Compound	Space group	Theory	Bulk modulus B [GPa]
orthorhombic RuPO₄	Cmcm, orthorhombic	r2SCAN meta-GGA	136